DFT results

When w-BN (No. 186) is calculated with revPBE, the electron effective mass is 0.42 m0.

When CdHgPCl (No. 25) (biaxially strained by -2.4% in the (010) plane) is calculated with r²SCAN+rVV10, the electron effective mass is 0.19 m0.

We ran GGA-PBEsol on a sheet of PtPdS4 (+3% biaxial strain in its plane) and found that its electron effective mass is 0.37 m0.

When Bi2Te3 (R-3m) is measured, the electron mass is 0.58 m_e (tetradymite, density-of-states). When Bi2Te3 (R-3m) is calculated with PBE+D3(BJ) (remark: doubtful: the gap is so narrow that the bands may be inverted), the electron effective mass is 0.08 m0.

When Li3N (P6/mmm) (+1% biaxial strain in the (0001) plane, other dimensions held) is calculated with r²SCAN, the electron effective mass is 0.35 m0.

We ran GGA-PBE on Sr2BiNbO6 (No. 25) and found that its electron effective mass is 1.81 m0.

We ran DFT-LDA on cubic K3Sb (No. 225) (external pressure of 3 GPa) and found that its electron effective mass is 0.16 m0.

We ran r²SCAN on GeBi3SbS7 (No. 156) and found that its electron effective mass is 0.26 m0.

When zinc blende AlP (No. 216) is calculated with GLLB-SC, the electron effective mass is 0.33 m0.

When ZnSiO3 (Pbcm) is calculated with GGA-PBEsol, the electron effective mass is 0.46 m0.

As measured, SiO2 (amorphous) has an electron mass of 0.5 m_e (film, tunnelling effective mass, thermally grown thin oxide, Fowler-Nordheim tunnelling). When SiO2 (Fd-3m) (at 1.5 GPa) is calculated with revPBE, the electron effective mass is 1.61 m0.

When In2Ge2O7 (Fd-3m) (-1% biaxial strain in the (001) plane) is calculated with r²SCAN, the electron effective mass is 0.23 m0.

We ran mBJ on Zr2PtNiSn2 (R3m) and found that its electron effective mass is 0.89 m0.

We ran GGA-PBE on SnGeSi6O16 (No. 5) and found that its electron effective mass is 0.79 m0.

When Pb2ZrTiO6 (No. 25) is calculated with GGA-PBE (remark: doubtful), the electron effective mass is 1.15 m0.

We ran GGA-PBEsol on Ga2AlSbAs2 (Cm) (+2% biaxial strain in the (001) plane, other dimensions held) and found that its electron effective mass is 0.03 m0.